DFT results

| compound | space group | case | method | remark | result |
|---|---|---|---|---|---|
| GeSi7C8 | P3m1 | - | GFN1-xTB (tight binding) | - | hole effective mass (harmonic mean over directions) 1.042 m0; G_VRH 131.3 GPa; VRH-averaged elastic modulus E 323.1 GPa; elastic stiffness coefficient c11 389.4 GPa; elastic stiffness coefficient c12 121.8 GPa |
| ordered Ge0.5Si0.5O2 | #8 | (100) in-plane biaxial strain of -3%, no out-of-plane cell relaxation | PBE | doubtful | hole effective mass (harmonic mean over directions) 4.965 m0 |